Simulation summary

crystal; space group; case; theory; calculated smallest direct gap [eV]
BCl5GeH3PSi; P2_1/m; under 1 GPa pressure; rVV10; 2.717